[DFT-r2SCAN] Y4ON3 in R-3m: crystal density = 5.94 g/cc, cohesive energy (E_coh) = 6.51 eV per atom, total DOS at the Fermi energy = 0.165 per eV per atom
[r2SCAN+rVV10] CdZnSb2 in P212121: crystal density = 6.63 g/cc, ΔE vs. competing phases = 21 meV atom⁻¹, cohesive energy (E_coh) = 2.20 eV per atom
[DFT-r2SCAN] MoHS in Pm: crystal density = 4.65 g/cc, cohesive energy (E_coh) = 3.86 eV per atom, total DOS at the Fermi energy = 0.357 per eV per atom
[DFT-r2SCAN] Co2Pd3O9 in P-1: crystal density = 6.97 g/cc, cohesive energy (E_coh) = 4.10 eV per atom
[r2SCAN+rVV10] (B3P4H16)(BF4) in P21/m: crystal density = 1.48 g/cc, ΔE vs. competing phases = 3 meV atom⁻¹, cohesive energy (E_coh) = 3.56 eV per atom
[DFT-r2SCAN] Ni2GaAl2 in I4mm: crystal density = 6.41 g/cc, ΔE vs. competing phases = 132 meV atom⁻¹, cohesive energy (E_coh) = 4.32 eV per atom, total DOS at the Fermi energy = 0.25 per eV per atom
[r2SCAN+rVV10] Hf3Sn5S12 in R-3m: crystal density = 5.42 g/cc, ΔE vs. competing phases = 117 meV atom⁻¹, cohesive energy (E_coh) = 4.71 eV per atom, total DOS at the Fermi energy = 0.22 per eV per atom
[DFT-r2SCAN] Zr2NbC3 in P63/mmc: crystal density = 6.96 g/cc, cohesive energy (E_coh) = 7.63 eV per atom, total DOS at the Fermi energy = 0.50 per eV per atom
[r2SCAN+U] Mg2TiO3 in P-3m1: crystal density = 4.12 g/cc, ΔE vs. competing phases = 55 meV atom⁻¹
[r2SCAN+rVV10] CsSn2I5 in Cmmm: crystal density = 4.69 g/cc, ΔE vs. competing phases = 43 meV atom⁻¹, cohesive energy (E_coh) = 2.67 eV per atom
[DFT-r2SCAN] TiNb3 in P2/m: crystal density = 7.63 g/cc, ΔE vs. competing phases = 21 meV atom⁻¹, cohesive energy (E_coh) = 5.98 eV per atom, total DOS at the Fermi energy = 1.42 per eV per atom
[DFT-r2SCAN] Ba2MgNbO6 in Fm-3m: crystal density = 5.88 g/cc, ΔE vs. competing phases = 81 meV atom⁻¹, cohesive energy (E_coh) = 5.87 eV per atom, total DOS at the Fermi energy = 0.46 per eV per atom
[DFT-r2SCAN] Zr3TiTa16N24 in C2/m: crystal density = 11.93 g/cc, ΔE vs. competing phases = 110 meV atom⁻¹, cohesive energy (E_coh) = 7.36 eV per atom, total DOS at the Fermi energy = 0.12 per eV per atom
[r2SCAN+rVV10] AgInTeSe in Cc: crystal density = 5.86 g/cc, ΔE vs. competing phases = 7 meV atom⁻¹, cohesive energy (E_coh) = 3.16 eV per atom
[r2SCAN+rVV10] AuAlTe2 in I-42d: crystal density = 6.73 g/cc, ΔE vs. competing phases = 47 meV atom⁻¹, cohesive energy (E_coh) = 3.44 eV per atom
[DFT-r2SCAN] NbCoSn in F-43m: crystal density = 8.62 g/cc, ΔE vs. competing phases = -157 meV atom⁻¹, cohesive energy (E_coh) = 5.11 eV per atom [lab value: density = 8.54 g/cm³ (MgAgAs type, X-ray density)]
[r2SCAN+rVV10] Tl5VO5 in P1: crystal density = 8.60 g/cc, ΔE vs. competing phases = 21 meV atom⁻¹, cohesive energy (E_coh) = 4.21 eV per atom
[DFT-r2SCAN] full-Heusler Fe2TaAl: crystal density = 10.52 g/cc, ΔE vs. competing phases = -36 meV atom⁻¹, cohesive energy (E_coh) = 5.51 eV per atom
[r2SCAN+rVV10] Al5Sb3Te3 in Pmm2: crystal density = 4.36 g/cc, ΔE vs. competing phases = 7 meV atom⁻¹, cohesive energy (E_coh) = 3.51 eV per atom
[r2SCANh] NaMg6InO8 in Fm-3m: crystal density = 4.28 g/cc, ΔE vs. competing phases = 78 meV atom⁻¹
[DFT-r2SCAN] InPb in P63/mmc: crystal density = 9.20 g/cc, cohesive energy (E_coh) = 2.57 eV per atom, total DOS at the Fermi energy = 0.49 per eV per atom
[DFT-r2SCAN] BaNd2MnSeS4 in I4/mcm: crystal density = 5.17 g/cc, ΔE vs. competing phases = 14 meV atom⁻¹
[DFT-r2SCAN] RuP4 (ruthenium tetraphosphide) in C2/c: crystal density = 4.80 g/cc, ΔE vs. competing phases = 45 meV atom⁻¹, cohesive energy (E_coh) = 4.45 eV per atom [lab value: RuP4 (r (CdP4 type), P21/c): density = 4.86 g/cm³ (298 K, X-ray density)]
[DFT-r2SCAN] CaZr2N3 in P-3m1: crystal density = 5.71 g/cc, ΔE vs. competing phases = -7 meV atom⁻¹, cohesive energy (E_coh) = 6.47 eV per atom, total DOS at the Fermi energy = 0.19 per eV per atom